formula & space group & method & volume [Å³ per atom] \\
\hline
orthorhombic Ba$_{4}$GeO$_{3}$ & Cmcm & DFT (r2SCAN) & 24.2 \\